ZrO$_2$ with the monoclinic P21/c structure and 6.25% cationic substitution by Ge, epitaxial constraint: polar phase (001), biaxial strain -2%, orientation of lowest energy for this phase, 1 SQS, Zr$_{30}$Ge$_2$O$_{64}$ | PBEsol (remark: not checked against measurements) | calculated band gap (counting any defect levels): 3.32 eV
Ti-substituted CaTiO$_3$ perovskite (1 Ti replacing Ca, 1 Ca vacancy, 8-f.u. cell), lowest-energy configuration found, zero stress, space group Pmm2 | DD-PBE0 on r2SCAN+rVV10 geometries (remark: not checked against measurements) | calculated band gap: 3.81 eV